First-principles data

Within HSE06 on r2SCAN geometries, an In atom (with a share of the trapped electrons; neighbours O at 2.13, 2.17, 2.21 and 2.27 Å; nearest metal In at 2.76 Å; 2.05 Å from the defect) at an O vacancy (charge 0; the missing O was bonded to 4 In; nearest metals In at 2.0 Å, In at 2.1 Å, In at 2.5 Å, In at 2.5 Å and Ga at 3.5 Å) in low-density amorphous InGaZnO4 (5.53 g/cm³) (remark: such values missed their lab check, which had only other elements; a learned potential made the glass) is found to have a C_Q (e²qQ/h) of ¹¹⁵In of 253 MHz and a η (EFG) of 0.87.